formula  system  method  largest ∠Cl–Ta–N [°]
gaseous TaCl3(NMe2)  name: trichloro(dimethylamido)tantalum  ωB97X-D3(BJ)  119
gaseous TaCl5(NHMe2)  name: pentachloro(dimethylamine)tantalum  ωB97X-D3(BJ)  174